1. theta-alumina, N_O-N_O pair, charge -1, spin 1/2, on the O site with 3 Al at a mean 1.79 Å and the O site with 3 Al at a mean 1.79 Å, about C2h symmetry, nucleus: Al with 3 O at 1.77 to 1.80 Å and 1 N at 1.78 Å, 1.78 Å from the atom with the most spin, mean of 4 alike: HSE06 hybrid DFT (remark: this charge is never the stable one) quadrupole coupling eQVzz/h of ²⁷Al -8.56 MHz, field-gradient asymmetry η 0.64, net spin on the atom (in its Voronoi cell) 0.003 electrons, net s spin on the atom (in its PAW sphere) -0.002 electrons, net p spin on the atom (in its PAW sphere) -0.001 electrons, net d spin on the atom (in its PAW sphere) 0.003 electrons